First-principles data

r²SCAN gives CuPd$_{2}$Pt$_{7}$Sb$_{2}$ (Cmmm) an Im ε$_{inter}$ at ħω = 0.5 eV of 102, an Im ε$_{inter}$ at ħω = 0.75 eV of 95, an Im ε$_{inter}$ at ħω = 1 eV of 62, an Im ε$_{inter}$ at ħω = 1.25 eV of 45, an Im ε$_{inter}$ at ħω = 1.5 eV of 36 and an Im ε$_{inter}$ at ħω = 2 eV of 27.
r²SCAN gives GaHf$_{4}$Ni (I422) an Im ε$_{inter}$ at ħω = 3 eV of 14 and an Im ε$_{inter}$ at ħω = 5 eV of 6.5.